DFT results

1. YScIn2N4 (P4mm), +2% biaxial strain in the (001) plane, other dimensions held: DFT-HSE06 computed electronic band gap 1.61 eV
2. VTi2Si2 (P4/mbm): DFT-HSE06 computed electronic band gap 0.00 eV
3. CdSn3O4 (Pmm2), on the lattice of MgSn3O4: CAM-B3LYP computed electronic band gap 2.40 eV
4. Cd4Zn2MgO7 (Imm2): DFT (LDA) (remark: doubtful: the gap is so narrow that the bands may be crossed or inverted) computed electronic band gap 0.03 eV
5. Ba2Te2SeS (P1), (001) biaxial strain, ε = +1.2%: DSH+SOC computed electronic band gap 1.59 eV
6. Pt3S (Cmcm): DFT-HSE06 computed electronic band gap 0.00 eV
7. RhLaCa2Sr (P4/mmm), cell parameters taken from SrCa2LaNi: DFT-r2SCAN computed electronic band gap 0.00 eV
8. BeAg2SnTe4 (I-42m): WC computed electronic band gap 0.00 eV
9. LaBaH5 (C2/c): WC computed electronic band gap 1.49 eV
10. Cd2TeSe (P-4m2): DFT-PBEsol computed electronic band gap 0.37 eV
11. PtCa2Se (P4/mmm): DFT (LDA) computed electronic band gap 0.79 eV
12. InScY2N4 (Pmm2), under uniaxial strain of -3.6% in the [001] direction: AK13 computed electronic band gap 1.35 eV
13. SiCl3Br (Pmn21): r2SCAN+D3(BJ) computed electronic band gap 5.46 eV
14. SnBaF6 (R-3m), under uniaxial strain of +2% in the [11-20] direction: DD-RSH-CAM+SOC computed electronic band gap 11.88 eV
15. HgMgSe2 (P-4m2): B3LYP+SOC computed electronic band gap 1.52 eV
16. BeSn4SSe4 (R3m), on the lattice of BeZn4SSe4: DFT-HSE06 computed electronic band gap 0.00 eV